Computed values

compound  case  method  remark  ΔE_a,app (covered − clean), with gas-phase reference states [eV]
surface reaction SiH₄_ads → SiH₃_ads + H_ads on Mo(110) with 6.2 × 10¹⁴ cm⁻² of preadsorbed I  1.12 nm² cell  optB88-vdW//rev-vdW-DF2  the same calculation in rev-vdW-DF2 missed its lab check on clean surfaces' barriers; the saddle is mainly another motion than the bond's breaking; the clean surface's value is doubtful; it binds differently on the clean surface  2.13
BH₃* → BH₂* + H* on acac-precovered Rh(111) (1.9 acac/nm²)  1.57 nm² cell, acac: acetylacetonate  RPBE//rev-vdW-DF2  the clean surface's cell may differ in width  0.33
reaction Ru(Me-amd)2(CO)2* → Ru(CH3NC(CH3)NCH2)(Me-amd)(CO)2* + H* on Ru(0001) precovered with 15.7 Zn per nm²  1.59 nm² cell, Me-amd: N,N'-dimethylacetamidinate  RPBE//rev-vdW-DF2  the clean surface was searched harder than the layer; it binds differently on the clean surface  2.12
the reaction H2O* → OH* + H* on Ir(211) precovered with 1.6 (Cp) per nm²  1.82 nm² cell  optB88-vdW//rev-vdW-DF2  the same calculation in rev-vdW-DF2 missed its lab check on clean surfaces' barriers; the clean surface's cell may differ in width  0.02